AuScTe2 [R-3m] by HISS (remark: without LO-TO splitting) -> highest Γ-point phonon frequency 219 1/cm
cubic Y2O3 by SevenNet-0 (machine-learned potential) -> heat of formation -3.59 eV atom⁻¹; vs lab value: formation enthalpy = -455.4 kcal/mol (cubic, 298 K)
Pd4TiHf [Pmma] by PBEsol (remark: doubtful: the cells may differ in a second way, such as a distortion that only some of them made, so their differences needn't come from the stated change) -> electronic density of states near the Fermi level (within about 0.4 eV) 0.578 states/eV per atom, energy relative to the Cmmm ordering -6.526 meV atom⁻¹
NiTa2As [P21/m] by r²SCAN -> electronic density of states near the Fermi level (within about 0.2 eV) 0.476 states/eV per atom
WV2Si6 [C222], uniaxially strained by +1% along [001] by r²SCAN -> electronic density of states near the Fermi level (within about 0.2 eV) 0.449 states/eV per atom, strain-induced change in total energy 1.784 meV atom⁻¹, σ_uniaxial (tensile > 0) 4.072 GPa
HfSi3Se8 [C2/m] by r²SCAN -> electronic density of states near the Fermi level (within about 0.4 eV) 0.143 states/eV per atom
Zr3Se2Te4 [P-3m1] by rVV10 -> electronic density of states near the Fermi level (within about 0.2 eV) 0.315 states/eV per atom, modulus of rigidity (Hill average) 19.97 GPa, Hill-averaged Young's modulus 49.37 GPa, single-crystal elastic constant C11 78.78 GPa, single-crystal elastic constant C12 17.47 GPa, single-crystal elastic constant C13 14.09 GPa
CoFeReGe [F-43m] by WC -> calculated electronic band gap 0.00 eV
BiCo2MgO6 [R3] by PET-OMat-S (machine-learned potential) (remark: without LO-TO splitting) -> highest Γ-point phonon frequency 538 1/cm
Ca4As2HBr [R3m], R3m ordering, 30% unlike pairs by BEEF-vdW -> electronic density of states near the Fermi level (within about 0.4 eV) 0.409 states/eV per atom
Hg3CoTi4 [P4/mmm] by PET-OMat-S (machine-learned potential) (remark: doubtful: it relaxed to a cell whose proportions differ from the given one's by over 8%) -> heat of formation -0.09 eV atom⁻¹
FeSc4Zr2As2 [Amm2] by PBEsol -> heat of formation -0.73 eV atom⁻¹